Compound & Space group & experiment & Theory & Calculated bandgap energy [eV] \\
\hline
TlGd(SeO4)2 & P-3m1 & - & HSE06 & 5.54 \\
CsHgScF6 & P312 & - & HSE06 & 5.43 \\
RuRhKCl$_6$ & P312 & - & HSE06 & 2.03 \\
PdCuCsF$_5$ & Imma & - & r2SCAN+U & 0.78 \\
SnAu$_2$K$_2$S$_4$ & P$\bar{1}$ & band gap = 2.75 eV (triclinic) & r2SCAN+rVV10 & 2.01 \\
C$_9$H$_{13}$NO$_2$S & P2$_1$ & - & HSE06 & 5.03 \\
GaV$_6$Sb & Amm2 & - & r2SCAN & 0.00 \\
Zn$_5$Ru$_5$Y$_2$ & Pmmm & - & r2SCAN & 0.00 \\
NaBrF6 & R-3 & - & HSE06 & 5.36 \\
Ga$_2$Rh$_3$Mg$_2$ & C2/m & - & r2SCAN & 0.00 \\
V$_2$ScBiO$_8$ & P$\bar{3}$m1 & - & r2SCAN & 3.04 \\
InHg$_2$KF$_8$ & P$\bar{1}$ & - & HSE06 & 3.89 \\